formula	space group	theory	remark	heat of formation [eV/atom]
AgCuAl4	P4/mmm	WC	doubtful: it includes the strain energy of another functional's geometry	-0.13
InFeMn2	P4/mmm	BEEF-vdW	doubtful: it relaxed to a cell whose proportions differ from the given one's by over 8%	0.21
Zn2Co2Si	P-3m1	MS2	-	-0.10
TlBa2IO6	R-3	MACE-MPA-0 (machine-learned potential)	-	-1.71